Simulation summary

Crystal	Case	Functional	Remark	Hirshfeld magnetic moment of Rh [μB]	N↑ − N↓ [μB]
1T-HfS₂ monolayer, free-standing, with adjacent upper-face and lower-face S vacancies at minimum separation and one Rh atom	where it lands	r2SCAN+rVV10	the spin state depends on the k-mesh	0.01	1
one rhodium atom on a free-standing graphene sheet with a double-vacancy defect	at the transition state for passing through	r2SCAN+rVV10	the spin state depends on the k-mesh	0.30	0.99